ZnCo4Sc5 (P4/mmm) by r2SCAN meta-GGA => elastic stiffness C11 177 GPa, elastic stiffness C12 53.1 GPa, elastic stiffness C13 53.7 GPa, elastic stiffness C33 167 GPa, elastic stiffness C44 60.6 GPa, elastic stiffness C66 60.2 GPa
InBa3N (C2/m) by r2SCAN+rVV10 => elastic stiffness C44 2.4 GPa, elastic stiffness C55 5.0 GPa, elastic stiffness C66 8.8 GPa, elastic stiffness C15 1.0 GPa, elastic stiffness C25 1.1 GPa, elastic stiffness C35 3.1 GPa
Cr2La2BaO7 (I4/mmm) by r2SCAN+U => elastic stiffness C11 303 GPa, elastic stiffness C12 79.7 GPa, elastic stiffness C13 106 GPa, elastic stiffness C33 297 GPa, elastic stiffness C44 92.2 GPa, elastic stiffness C66 89.9 GPa
TiCoAl2 (P4/mmm) by r2SCAN meta-GGA => elastic stiffness C11 232 GPa, elastic stiffness C12 71.1 GPa, elastic stiffness C13 93.5 GPa, elastic stiffness C33 176 GPa, elastic stiffness C44 131 GPa, elastic stiffness C66 102 GPa
Nb2TaB4 (Immm) by r2SCAN meta-GGA => elastic stiffness C44 245 GPa, elastic stiffness C55 205 GPa, elastic stiffness C66 255 GPa
Sc8GaS4 (I4/m) by r2SCAN meta-GGA => elastic stiffness C16 13.9 GPa
Pt6FeSc (P4/mmm) by r2SCAN meta-GGA => elastic stiffness C11 323 GPa, elastic stiffness C12 184 GPa, elastic stiffness C13 188 GPa, elastic stiffness C33 327 GPa, elastic stiffness C44 126 GPa, elastic stiffness C66 119 GPa
Ir2Mg3Sr4 (C2/m) by r2SCAN meta-GGA => elastic stiffness C11 49.7 GPa, elastic stiffness C12 25.9 GPa, elastic stiffness C13 12.9 GPa, elastic stiffness C22 65.6 GPa, elastic stiffness C23 18.7 GPa, elastic stiffness C33 41.4 GPa
BiInPt2Ti2 (I-42d) by r2SCAN meta-GGA => elastic stiffness C11 193 GPa, elastic stiffness C12 108 GPa, elastic stiffness C13 106 GPa, elastic stiffness C33 189 GPa, elastic stiffness C44 54.9 GPa, elastic stiffness C66 54.8 GPa
Mg6MnCrO8 (P4/mmm) by r2SCAN+U => elastic stiffness C11 261 GPa, elastic stiffness C12 113 GPa, elastic stiffness C13 111 GPa, elastic stiffness C33 309 GPa, elastic stiffness C44 129 GPa, elastic stiffness C66 121 GPa
C6H10N3O6PZn (P-1) by r2SCAN+rVV10 => elastic stiffness C45 2.6 GPa, elastic stiffness C46 0.9 GPa, elastic stiffness C56 -1.9 GPa
NiCoFe4 (C2/m) by r2SCAN meta-GGA => elastic stiffness C46 6.0 GPa
MgSb2Se4 (C2/m) by r2SCAN+rVV10 => elastic stiffness C46 1.6 GPa
Ba2Ca3Pd2 (C2/m) by r2SCAN meta-GGA => elastic stiffness C46 -2.3 GPa
CaSr2BaS4 (P2/m) by r2SCAN+rVV10 => elastic stiffness C44 43.1 GPa, elastic stiffness C55 43.2 GPa, elastic stiffness C66 33.4 GPa, elastic stiffness C15 -12.1 GPa, elastic stiffness C25 12.2 GPa, elastic stiffness C35 -0.1 GPa
ZnMgSi2As4 (I-4) by r2SCAN meta-GGA => elastic stiffness C16 -0.8 GPa
ZnPdCa2 (P21/m) by r2SCAN meta-GGA => elastic stiffness C11 65.3 GPa, elastic stiffness C12 33.7 GPa, elastic stiffness C13 25.8 GPa, elastic stiffness C22 69.4 GPa, elastic stiffness C23 34.0 GPa, elastic stiffness C33 58.7 GPa
AuZr2C (Cmcm) by r2SCAN meta-GGA => elastic stiffness C11 286 GPa, elastic stiffness C12 97.8 GPa, elastic stiffness C13 89.9 GPa, elastic stiffness C22 276 GPa, elastic stiffness C23 121 GPa, elastic stiffness C33 313 GPa
ZnNi3Y2 (P63/mmc) by r2SCAN meta-GGA => elastic stiffness C11 186 GPa, elastic stiffness C12 53.4 GPa, elastic stiffness C13 85.6 GPa, elastic stiffness C33 187 GPa, elastic stiffness C44 34.0 GPa
BiSn3Zn4Ba2 (P-4m2) by r2SCAN meta-GGA => elastic stiffness C11 73.6 GPa, elastic stiffness C12 39.6 GPa, elastic stiffness C13 33.5 GPa, elastic stiffness C33 81.7 GPa, elastic stiffness C44 33.9 GPa, elastic stiffness C66 27.5 GPa
CaBi2F12 (P-1) by r2SCAN+rVV10 => elastic stiffness C45 -0.4 GPa, elastic stiffness C46 -3.6 GPa, elastic stiffness C56 4.4 GPa
Sr3Ca3Ru4O14 (P1) by r2SCAN meta-GGA => elastic stiffness C24 -4.1 GPa, elastic stiffness C25 -1.8 GPa, elastic stiffness C26 2.5 GPa, elastic stiffness C34 0.8 GPa, elastic stiffness C35 -4.7 GPa, elastic stiffness C36 4.3 GPa
Mg2SiSe4 (I-42m) by r2SCAN+rVV10 => elastic stiffness C11 51.4 GPa, elastic stiffness C12 20.3 GPa, elastic stiffness C13 30.0 GPa, elastic stiffness C33 37.9 GPa, elastic stiffness C44 21.9 GPa, elastic stiffness C66 13.3 GPa
HfZr6In5 (P2/m) by r2SCAN meta-GGA => elastic stiffness C11 178 GPa, elastic stiffness C12 82.4 GPa, elastic stiffness C13 35.4 GPa, elastic stiffness C22 157 GPa, elastic stiffness C23 69.1 GPa, elastic stiffness C33 195 GPa